Relaxed structures from a DFT study of Ru(dmbd)(CO)3 adsorbed on Al-terminated RuAl(100) precovered with 16.1 H per nm²

They can include metastable forms and reference structures, such as a clean host or a free molecule. Learned potentials proposed many of the starting structures, and made any amorphous part.

A slab (Al72C9H36O3Ru55), relaxed in rev-vdW-DF2 with the first 72 atoms held:
175
Lattice="12.6974 0 0 0 12.6974 0 0 0 30" pbc="T T F"
Al 0 0 6
Al 4.233 0 6
Al 8.465 0 6
Al 2.116 2.116 6
Al 6.349 2.116 6
Al 10.581 2.116 6
Al 0 4.233 6
Al 4.233 4.233 6
Al 8.465 4.233 6
Al 2.116 6.349 6
Al 6.349 6.349 6
Al 10.581 6.349 6
Al 0 8.465 6
Al 4.233 8.465 6
Al 8.465 8.465 6
Al 2.116 10.581 6
Al 6.349 10.581 6
Al 10.581 10.581 6
Ru 2.116 0 7.496
Ru 6.349 0 7.496
Ru 10.581 0 7.496
Ru 0 2.116 7.496
Ru 4.233 2.116 7.496
Ru 8.465 2.116 7.496
Ru 2.116 4.233 7.496
Ru 6.349 4.233 7.496
Ru 10.581 4.233 7.496
Ru 0 6.349 7.496
Ru 4.233 6.349 7.496
Ru 8.465 6.349 7.496
Ru 2.116 8.465 7.496
Ru 6.349 8.465 7.496
Ru 10.581 8.465 7.496
Ru 0 10.581 7.496
Ru 4.233 10.581 7.496
Ru 8.465 10.581 7.496
Al 0 0 8.993
Al 4.233 0 8.993
Al 8.465 0 8.993
Al 2.116 2.116 8.993
Al 6.349 2.116 8.993
Al 10.581 2.116 8.993
Al 0 4.233 8.993
Al 4.233 4.233 8.993
Al 8.465 4.233 8.993
Al 2.116 6.349 8.993
Al 6.349 6.349 8.993
Al 10.581 6.349 8.993
Al 0 8.465 8.993
Al 4.233 8.465 8.993
Al 8.465 8.465 8.993
Al 2.116 10.581 8.993
Al 6.349 10.581 8.993
Al 10.581 10.581 8.993
Ru 2.116 0 10.489
Ru 6.349 0 10.489
Ru 10.581 0 10.489
Ru 0 2.116 10.489
Ru 4.233 2.116 10.489
Ru 8.465 2.116 10.489
Ru 2.116 4.233 10.489
Ru 6.349 4.233 10.489
Ru 10.581 4.233 10.489
Ru 0 6.349 10.489
Ru 4.233 6.349 10.489
Ru 8.465 6.349 10.489
Ru 2.116 8.465 10.489
Ru 6.349 8.465 10.489
Ru 10.581 8.465 10.489
Ru 0 10.581 10.489
Ru 4.233 10.581 10.489
Ru 8.465 10.581 10.489
Al 4.269 0.001 11.946
Al 10.546 2.125 11.944
Al 2.143 2.155 11.918
Al 0.007 8.454 11.935
Al 2.132 10.537 11.934
Al 10.57 10.58 11.927
Al 12.654 12.691 11.917
Al 8.461 0.004 11.984
Al 6.351 2.111 11.986
Al 4.235 4.233 11.982
Al 8.46 4.226 11.986
Al 12.696 4.259 11.966
Al 6.346 6.342 11.987
Al 10.583 6.338 11.967
Al 2.115 6.357 11.982
Al 4.238 8.45 11.97
Al 8.451 8.463 11.968
Al 6.353 10.585 11.975
Ru 2.088 12.69 13.338
Ru 12.69 2.103 13.408
Ru 10.602 0.01 13.541
Ru 2.114 4.24 13.531
Ru 6.341 4.217 13.536
Ru 10.586 4.238 13.539
Ru 0.001 6.343 13.546
Ru 4.221 6.348 13.538
Ru 8.472 6.345 13.53
Ru 10.56 8.44 13.504
Ru 6.349 8.467 13.524
Ru 0.026 10.628 13.478
Ru 4.226 10.572 13.496
Ru 8.468 10.584 13.533
Ru 4.214 2.098 13.558
Ru 8.474 2.105 13.561
Ru 2.139 8.484 13.555
Ru 6.341 12.695 13.556
Al 2.023 2.046 14.687
Al 0 8.534 14.669
Al 10.645 10.569 14.673
Al 10.644 2.127 14.798
Al 4.163 12.659 14.811
Al 0.104 0.044 14.894
Al 0.013 4.162 14.928
Al 2.083 10.677 14.867
Al 6.344 2.113 14.984
Al 4.229 4.231 14.971
Al 8.451 4.236 14.967
Al 6.346 6.343 14.954
Al 10.587 6.335 14.983
Al 2.109 6.351 14.982
Al 4.249 8.465 14.977
Al 8.443 8.457 14.969
Al 6.342 10.575 14.961
Al 8.453 12.69 14.974
H 4.189 2.082 15.233
H 8.511 2.11 15.232
H 6.342 4.227 15.204
H 10.563 4.244 15.209
H 2.131 4.25 15.2
H 4.224 6.347 15.206
H 8.476 6.348 15.198
H 12.693 6.334 15.216
H 10.548 8.437 15.184
H 2.16 8.506 15.231
H 6.345 8.466 15.193
H 4.235 10.545 15.159
H 8.502 10.576 15.205
H 10.556 12.609 15.202
H 6.292 12.687 15.226
C 2.33 11.979 16.44
H 0.012 4.136 16.529
H 6.351 6.351 16.545
O 3.515 12.516 16.54
H 6.307 2.075 16.578
H 4.173 4.19 16.566
H 8.511 4.203 16.561
H 2.064 6.388 16.579
H 10.633 6.397 16.577
H 4.214 8.524 16.571
H 8.518 8.514 16.56
H 6.306 10.6 16.554
H 8.562 12.655 16.57
O 10.955 1.853 16.746
C 11.879 1.134 17.042
H 1.831 2.97 17.38
Ru 0.676 0.165 17.584
C 12.425 11.225 17.73
H 3 1.613 17.832
O 11.834 10.232 17.828
C 1.985 2.01 17.886
H 0.03 3.604 18.715
H 3.155 12.612 18.794
C 1.173 1.809 19.045
C 2.177 12.285 19.148
C 0.247 2.891 19.522
H 2.151 11.265 19.539
C 1.243 0.522 19.696
H 11.999 2.506 19.923
H 0.752 3.448 20.329
H 12.068 0.578 20.814
C 0.386 0.169 20.88
H 0.317 11.776 20.992
H 0.85 0.567 21.798

A slab (Al72C9H36O3Ru55), relaxed in rev-vdW-DF2 with the first 72 atoms held:
175
Lattice="12.6974 0 0 0 12.6974 0 0 0 30" pbc="T T F"
Al 0 0 6
Al 4.233 0 6
Al 8.465 0 6
Al 2.116 2.116 6
Al 6.349 2.116 6
Al 10.581 2.116 6
Al 0 4.233 6
Al 4.233 4.233 6
Al 8.465 4.233 6
Al 2.116 6.349 6
Al 6.349 6.349 6
Al 10.581 6.349 6
Al 0 8.465 6
Al 4.233 8.465 6
Al 8.465 8.465 6
Al 2.116 10.581 6
Al 6.349 10.581 6
Al 10.581 10.581 6
Ru 2.116 0 7.496
Ru 6.349 0 7.496
Ru 10.581 0 7.496
Ru 0 2.116 7.496
Ru 4.233 2.116 7.496
Ru 8.465 2.116 7.496
Ru 2.116 4.233 7.496
Ru 6.349 4.233 7.496
Ru 10.581 4.233 7.496
Ru 0 6.349 7.496
Ru 4.233 6.349 7.496
Ru 8.465 6.349 7.496
Ru 2.116 8.465 7.496
Ru 6.349 8.465 7.496
Ru 10.581 8.465 7.496
Ru 0 10.581 7.496
Ru 4.233 10.581 7.496
Ru 8.465 10.581 7.496
Al 0 0 8.993
Al 4.233 0 8.993
Al 8.465 0 8.993
Al 2.116 2.116 8.993
Al 6.349 2.116 8.993
Al 10.581 2.116 8.993
Al 0 4.233 8.993
Al 4.233 4.233 8.993
Al 8.465 4.233 8.993
Al 2.116 6.349 8.993
Al 6.349 6.349 8.993
Al 10.581 6.349 8.993
Al 0 8.465 8.993
Al 4.233 8.465 8.993
Al 8.465 8.465 8.993
Al 2.116 10.581 8.993
Al 6.349 10.581 8.993
Al 10.581 10.581 8.993
Ru 2.116 0 10.489
Ru 6.349 0 10.489
Ru 10.581 0 10.489
Ru 0 2.116 10.489
Ru 4.233 2.116 10.489
Ru 8.465 2.116 10.489
Ru 2.116 4.233 10.489
Ru 6.349 4.233 10.489
Ru 10.581 4.233 10.489
Ru 0 6.349 10.489
Ru 4.233 6.349 10.489
Ru 8.465 6.349 10.489
Ru 2.116 8.465 10.489
Ru 6.349 8.465 10.489
Ru 10.581 8.465 10.489
Ru 0 10.581 10.489
Ru 4.233 10.581 10.489
Ru 8.465 10.581 10.489
Al 4.229 0.001 11.937
Al 6.326 2.124 11.936
Al 10.604 2.134 11.922
Al 8.464 4.243 11.919
Al 10.576 10.559 11.949
Al 8.461 12.664 11.93
Al 0.011 0.001 11.971
Al 2.118 2.114 11.972
Al 0.014 4.234 11.968
Al 4.218 4.239 11.96
Al 2.112 6.344 11.98
Al 6.349 6.365 11.973
Al 10.583 6.354 11.967
Al 4.236 8.454 11.969
Al 8.461 8.477 11.979
Al 12.692 8.462 11.975
Al 2.12 10.587 11.969
Al 6.348 10.569 11.972
Ru 8.457 2.076 13.441
Ru 10.547 12.695 13.443
Ru 2.107 0.002 13.542
Ru 6.407 0.003 13.496
Ru 0.009 2.114 13.528
Ru 4.236 2.141 13.53
Ru 2.113 4.221 13.532
Ru 6.324 4.237 13.511
Ru 10.607 4.231 13.516
Ru 4.235 6.341 13.513
Ru 8.467 6.35 13.517
Ru 12.687 6.342 13.527
Ru 2.108 8.47 13.507
Ru 6.351 8.483 13.544
Ru 10.576 8.467 13.531
Ru 0.008 10.591 13.524
Ru 4.238 10.557 13.514
Ru 8.442 10.604 13.565
Al 8.466 4.175 14.628
Al 4.299 12.692 14.649
Al 10.534 2.048 14.691
Al 6.384 2.095 14.783
Al 10.597 10.62 14.769
Al 12.616 0.011 14.949
Al 2.112 6.354 14.945
Al 4.216 8.436 14.935
Al 8.464 8.448 14.948
Al 8.484 0.058 14.992
Al 2.115 2.104 14.978
Al 0.014 4.235 14.977
Al 4.212 4.256 14.976
Al 6.346 6.365 14.954
Al 10.582 6.354 14.967
Al 0.006 8.456 14.95
Al 2.114 10.582 14.956
Al 6.332 10.658 15.011
H 0.025 2.134 15.198
H 4.243 2.162 15.203
H 2.114 4.22 15.201
H 10.598 4.222 15.196
H 6.307 4.263 15.181
H 4.235 6.335 15.181
H 8.464 6.304 15.188
H 12.689 6.345 15.196
H 2.106 8.475 15.174
H 6.342 8.493 15.209
H 10.586 8.487 15.199
H 4.198 10.526 15.182
H 8.392 10.506 15.217
H 0.025 10.567 15.193
H 2.109 12.69 15.213
H 2.112 6.348 16.535
H 6.398 6.307 16.549
H 4.163 8.402 16.527
H 8.524 8.445 16.544
H 12.67 8.504 16.543
H 12.58 0.028 16.55
H 2.182 2.063 16.573
H 4.261 4.213 16.567
H 12.649 4.172 16.569
H 10.524 6.291 16.559
H 2.175 10.611 16.554
H 4.907 0.229 16.651
O 6.575 2.243 16.739
O 10.455 10.745 16.703
C 6.272 10.471 17.052
C 9.581 11.47 17.113
C 7.34 1.453 17.247
H 5.364 9.85 17.195
H 7.139 9.849 17.321
H 3.999 11.706 17.6
C 4.841 12.418 17.645
Ru 8.407 0.039 17.81
C 6.13 11.676 17.904
H 4.589 0.523 18.345
C 9.781 1.035 18.689
H 8.229 10.28 19.052
O 10.594 1.692 19.172
C 6.791 11.919 19.168
C 7.982 11.242 19.5
H 5.854 1.123 19.772
C 6.229 0.185 20.195
H 8.443 11.45 20.465
H 5.395 12.394 20.726
H 6.998 0.438 20.936

A slab (Al72C9H36O3Ru55), relaxed in rev-vdW-DF2 with the first 72 atoms held:
175
Lattice="12.6974 0 0 0 12.6974 0 0 0 30" pbc="T T F"
Al 0 0 6
Al 4.233 0 6
Al 8.465 0 6
Al 2.116 2.116 6
Al 6.349 2.116 6
Al 10.581 2.116 6
Al 0 4.233 6
Al 4.233 4.233 6
Al 8.465 4.233 6
Al 2.116 6.349 6
Al 6.349 6.349 6
Al 10.581 6.349 6
Al 0 8.465 6
Al 4.233 8.465 6
Al 8.465 8.465 6
Al 2.116 10.581 6
Al 6.349 10.581 6
Al 10.581 10.581 6
Ru 2.116 0 7.496
Ru 6.349 0 7.496
Ru 10.581 0 7.496
Ru 0 2.116 7.496
Ru 4.233 2.116 7.496
Ru 8.465 2.116 7.496
Ru 2.116 4.233 7.496
Ru 6.349 4.233 7.496
Ru 10.581 4.233 7.496
Ru 0 6.349 7.496
Ru 4.233 6.349 7.496
Ru 8.465 6.349 7.496
Ru 2.116 8.465 7.496
Ru 6.349 8.465 7.496
Ru 10.581 8.465 7.496
Ru 0 10.581 7.496
Ru 4.233 10.581 7.496
Ru 8.465 10.581 7.496
Al 0 0 8.993
Al 4.233 0 8.993
Al 8.465 0 8.993
Al 2.116 2.116 8.993
Al 6.349 2.116 8.993
Al 10.581 2.116 8.993
Al 0 4.233 8.993
Al 4.233 4.233 8.993
Al 8.465 4.233 8.993
Al 2.116 6.349 8.993
Al 6.349 6.349 8.993
Al 10.581 6.349 8.993
Al 0 8.465 8.993
Al 4.233 8.465 8.993
Al 8.465 8.465 8.993
Al 2.116 10.581 8.993
Al 6.349 10.581 8.993
Al 10.581 10.581 8.993
Ru 2.116 0 10.489
Ru 6.349 0 10.489
Ru 10.581 0 10.489
Ru 0 2.116 10.489
Ru 4.233 2.116 10.489
Ru 8.465 2.116 10.489
Ru 2.116 4.233 10.489
Ru 6.349 4.233 10.489
Ru 10.581 4.233 10.489
Ru 0 6.349 10.489
Ru 4.233 6.349 10.489
Ru 8.465 6.349 10.489
Ru 2.116 8.465 10.489
Ru 6.349 8.465 10.489
Ru 10.581 8.465 10.489
Ru 0 10.581 10.489
Ru 4.233 10.581 10.489
Ru 8.465 10.581 10.489
Al 8.448 0.024 11.915
Al 6.347 2.123 11.919
Al 2.127 6.35 11.91
Al 10.57 6.346 11.928
Al 8.465 8.44 11.941
Al 10.612 10.557 11.946
Al 0.025 12.693 11.947
Al 2.104 2.104 11.96
Al 10.59 2.125 11.962
Al 4.236 4.231 11.963
Al 8.47 4.235 11.969
Al 12.69 4.229 11.963
Al 6.356 6.357 11.953
Al -0.001 8.469 11.962
Al 4.226 8.476 11.967
Al 2.117 10.593 11.978
Al 6.329 10.572 11.961
Al 4.226 12.692 11.968
Ru 8.483 10.575 13.418
Ru 10.589 12.674 13.433
Ru 2.116 0.003 13.537
Ru 4.209 2.118 13.514
Ru 8.48 2.12 13.539
Ru 12.692 2.127 13.538
Ru 2.113 4.211 13.512
Ru 6.356 4.258 13.529
Ru 0.003 6.35 13.501
Ru 4.261 6.35 13.509
Ru 8.447 6.351 13.548
Ru 2.113 8.485 13.52
Ru 6.328 8.468 13.524
Ru 4.249 10.588 13.541
Ru 6.351 12.69 13.515
Ru 10.578 4.199 13.556
Ru 10.595 8.493 13.582
Ru 12.68 10.554 13.561
Al 6.331 2.125 14.633
Al 2.144 6.343 14.621
Al 10.577 6.338 14.659
Al 8.534 12.62 14.671
Al 12.659 0.007 14.758
Al 8.422 8.526 14.753
Al 0.001 4.216 14.949
Al 4.229 4.233 14.94
Al 2.14 10.601 14.938
Al 6.421 10.597 14.933
Al 10.578 2.012 14.962
Al 2.115 2.109 14.967
Al 8.471 4.229 14.975
Al 6.338 6.359 14.978
Al 0.025 8.458 14.988
Al 4.232 8.486 14.958
Al 10.496 10.66 14.951
Al 4.231 12.687 14.963
H 2.1 0.015 15.207
H 6.368 0.073 15.2
H 0.009 2.135 15.21
H 4.223 2.117 15.191
H 8.399 2.1 15.225
H 2.11 4.241 15.191
H 6.352 4.244 15.207
H 10.587 4.176 15.232
H 0.097 6.323 15.171
H 4.237 6.356 15.187
H 8.466 6.38 15.227
H 2.126 8.459 15.195
H 6.295 8.46 15.193
H 0.035 10.476 15.219
H 4.278 10.581 15.21
H 10.624 8.448 15.252
H 4.224 4.242 16.54
H 0.021 4.348 16.548
H 2.124 10.625 16.538
H 6.467 10.646 16.534
H 4.298 0.067 16.557
H 10.558 1.978 16.567
H 2.08 2.109 16.561
H 8.467 4.243 16.578
H 6.368 6.384 16.572
H 4.165 8.409 16.554
H 11.338 6.344 16.681
O 8.389 8.636 16.709
O 12.559 12.541 16.706
C 0.192 8.3 17.029
C 11.883 11.632 17.115
H 0.785 7.364 17.169
C 9.172 9.406 17.209
H 0.825 9.135 17.362
H 9.821 6.893 17.518
C 10.917 6.844 17.579
C 11.644 8.155 17.834
Ru 10.606 10.439 17.779
H 11.152 6.114 18.373
C 9.602 11.835 18.602
C 11.36 8.766 19.111
H 0.28 10.231 19.128
O 8.937 12.66 19.051
C 11.998 9.956 19.519
H 9.492 7.694 19.556
C 10.356 8.144 20.057
H 11.743 10.369 20.494
H 10.859 7.346 20.631
H 9.985 8.89 20.771
